DFT results

Compound & Space group & Theory & Interband ε2 (0.5 eV) & Interband ε2 (0.75 eV) & Interband ε2 (1 eV) & Interband ε2 (1.25 eV) & Interband ε2 (1.5 eV) & Interband ε2 (2 eV) \\
\hline
SnLa2As4 & No. 115 & r2SCAN+rVV10 & 75 & 48 & 18 & 13 & 9.4 & 7.9 \\